Computed values

At the MS1 level, BaPdCuGa [R3m, rhombohedral] shows an E<sub>f</sub> of -0.50 eV atom⁻¹.

According to r2SCAN, Mg<sub>2</sub>HgZn<sub>5</sub>Te<sub>8</sub> [P3m1, trigonal] has an E<sub>f</sub> of -0.62 eV atom⁻¹.

In the lab, ZnN6 (phase not stated) shows a formation enthalpy of 50.8 kcal/mol. According to LAK, ZnN<sub>6</sub> [C2, monoclinic] (remark: doubtful: it includes the strain energy of another functional's geometry) has an E<sub>f</sub> of 0.30 eV atom⁻¹.

At the AM05 level, YSc3Hf4Ag4 [Cm] (remark: doubtful: it includes the strain energy of another functional's geometry) shows an E<sub>f</sub> of -0.13 eV atom⁻¹.

According to PBEsol, Hf<sub>2</sub>Ta<sub>2</sub>C<sub>3</sub> [I4/mmm, tetragonal] has an E<sub>f</sub> of -0.70 eV atom⁻¹.

At the r2SCAN level, In2Al5P7 [R3m] shows an E<sub>f</sub> of -0.62 eV atom⁻¹.

According to HSE06, Al<sub>3</sub>In<sub>2</sub>As<sub>5</sub> [Imm2, orthorhombic] has an E<sub>f</sub> of -0.51 eV atom⁻¹.

According to r2SCAN, Ba<sub>3</sub>BSbO<sub>3</sub> [P6<sub>3</sub>/mmc, hexagonal] has an E<sub>f</sub> of -2.54 eV atom⁻¹.

At the SevenNet-0 (machine-learned potential) level, SrSi<sub>4</sub>O<sub>9</sub> [P-6c2, hexagonal] shows an E<sub>f</sub> of -2.86 eV atom⁻¹.

At the r2SCAN level, ZrNbAl [P6<sub>3</sub>/mmc, hexagonal] shows an E<sub>f</sub> of -0.36 eV atom⁻¹.

At the PBEsol level, LaAgCdAs<sub>2</sub> [P3m1, trigonal] shows an E<sub>f</sub> of -0.68 eV atom⁻¹.

According to rVV10, Ca3Hg2P4 [C2/m] (remark: doubtful: it includes the strain energy of another functional's geometry) has an E<sub>f</sub> of -0.67 eV atom⁻¹.